Computed values

tetragonal CaSe₂ (space group I4/mcm) / WC / calculated Eg^dir 1.584 eV